Computed values

Q: What does r2SCAN+rVV10 give for the reaction [C4H12NSi]* + Ru(tmm)(CO)3 → [C4H12NSi]Ru(tmm)(CO)2* + CO (Ru(tmm)(CO)3 = tricarbonyl(trimethylenemethane)ruthenium) at a full inhibitor layer of bis(dimethylamino)dimethylsilane (bound by SiMe2(NMe2)2 + H* → SiC4H12N* + C2H7N; 2.0 per nm²) on β-phase Si<sub>3</sub>N<sub>4</sub>(0001) covered by 6.0 OH and 6.0 NH per nm² (cell footprint 1.50 nm²) (remark: an unconfirmed saddle; the slab has a lower form)?
A: The q<sub>Bader</sub> of the reacting N atom at the transition state is -1.46 e, the q<sub>Bader</sub> of the reacting Ru atom at the transition state is 0.87 e and the q<sub>Bader</sub> of the reacting C atom at the transition state is 1.11 e.